Computed values

MgGaAlO$_{4}$ in Imma, no. 74, +1.5% biaxial strain in the (001) plane | DFT (PBEsol) | effective mass of electrons: 0.32 m₀
tau-boride Nb$_{2}$Ni$_{21}$B$_{6}$ | DFT (PBE) | volume per atom: 10.0 Å3/atom
ScZn2Se3F in P-6m2 | optB88-vdW | volume per atom: 18.1 Å3/atom
Sc$_{5}$AlN$_{6}$ in C2/m, no. 12, -1.5% biaxial strain in the (001) plane | PET-OMat-S (machine-learned potential) | E(ε) − E(0): 6.777 meV/atom | average in-plane stress (tensile positive): -6.733 GPa
zinc-blende AlP in F$\bar{4}$3m, no. 216, +1% biaxial strain in the (110) plane | DFT (PBEsol) | density ρ: 2.319 g/cm^3 | mean nearest-neighbour (NN) spacing: 2.375 Å | shortest P–X distance (X in the first shell): 2.375 Å | maximum distance from P to its first-shell neighbors: 2.385 Å | strain perpendicular to the (110) plane: -0.633 % [lab value: unstrained AlP (zincblende, F-43m): density 2.42 g/cm³ (298 K)]
LaYAl$_{2}$O$_{6}$ in R32, no. 155, +5.4% shear strain between [1-100] and [0001] | HSE06@PBE | calculated lowest direct bandgap: 5.769 eV
MnFePtNi in Cmmm, no. 65, at 1.5 GPa | DFT-LDA | maximum distance from Mn to its first-shell neighbors: 2.103 Å | volume change: -0.601 %
AlInPAs in R3m, no. 160, +1.6% biaxial strain in the (11-20) plane, other dimensions held | DFT (PBE) | effective mass of electrons: 0.07 m₀